Computed values

HoRuGa3 (Pm-3m)
functional: DFT-r2SCAN
G: 66.4 GPa
Young modulus: 169 GPa
negative ratio of transverse to axial strain: 0.27
volumetric mass density: 9.21 g/cm3
bulk modulus of elasticity: 124 GPa
elastic anisotropy index Aᵁ: 0.51

CdNi₄Pu (F4̄3m, no. 216)
functional: DFT-r2SCAN
unscreened Drude ħω_p: 2.16 eV
lowest bulk plasmon energy: 9.60 eV
plasmonic figure of merit −ε′/ε″ at 633 nm: 0.16
αs (opaque sample): 40 %
visible light transmittance of a 10 nm film: 24 %
average interband contribution to Im(ε) in the 800–2500 nm range: 50

Ru₂MgY₂ (Immm, no. 71)
functional: DFT-r2SCAN
yttrium 4d occupation number per atom: 2.0
band center ε_4d − EF of occupied Y states: -1.96 eV
ruthenium 4d occupation number per atom: 7.6
band center ε_4d − EF of occupied Ru states: -1.94 eV

Ir₄LaB₄ (P4₂/n, no. 86)
functional: DFT-r2SCAN
C16: 19.7 GPa

Al₅Mg (Amm2, no. 38)
functional: DFT-r2SCAN
CIELAB lightness L*: 97
redness (a*): 0.00
yellowness (b*): 0.00
chroma C*: 0.00

xenotime-type LaPO₄
functional: r2SCAN shifted to the HSE06 gap
direct optical absorption onset E_onset at 1 μm⁻¹: 7.40 eV
calculated absorption onset relative to the band gap: 0.10 eV
direct optical absorption onset E_onset at 10 μm⁻¹: 7.55 eV
direct contribution to the absorption coefficient at 589 nm: 0.00 per μm
η_max of an ideal 0.5 μm thick solar cell (direct transitions only): 0.0 %

La5MgGa4 (P4/mmm)
functional: DFT-r2SCAN
remark: metallic, and in good metals electrons carry most of the heat
B/G: 1.99
speed of longitudinal sound waves: 3.71 km/s
shear wave velocity: 2.04 km/s
mean sound speed: 2.27 km/s
Debye temp.: 223 K
lower limit of lattice thermal conductivity: 0.47 W/mK

ScKCs₂As₂ (Ibam, no. 72)
functional: DFT-HSE06
calculated direct band gap: 1.87 eV
calculated Eg^SOC: 1.87 eV

Al₂ZnPd₃ (P4/mmm, no. 123)
functional: DFT-r2SCAN
remark: metallic, and in good metals electrons carry most of the heat
B/G: 3.38
speed of longitudinal sound waves: 5.18 km/s
shear wave velocity: 2.39 km/s
mean sound speed: 2.69 km/s
Debye temp.: 331 K
lower limit of lattice thermal conductivity: 0.95 W/mK

Ga₂CoSe₄ (P3̄m1, no. 164)
functional: r2SCAN+rVV10
wavelength of the reflectance dip: 660 nm
reflectance at the local minimum of the reflection spectrum: 25 %

Fe₄TaHf (F4̄3m, no. 216)
functional: DFT-r2SCAN
G: 104 GPa
Young modulus: 260 GPa
negative ratio of transverse to axial strain: 0.26
volumetric mass density: 11.6 g/cm3
bulk modulus of elasticity: 178 GPa
elastic anisotropy index Aᵁ: 0.08

MgRh2Al2 (P4/mbm)
functional: DFT-r2SCAN
interband part of Im ε(ω) at a photon energy of 0.5 eV: 42
interband part of Im ε(ω) at a photon energy of 0.75 eV: 25
interband part of Im ε(ω) at a photon energy of 1 eV: 21
interband part of Im ε(ω) at a photon energy of 1.25 eV: 18
interband part of Im ε(ω) at a photon energy of 1.5 eV: 15
interband part of Im ε(ω) at a photon energy of 2 eV: 15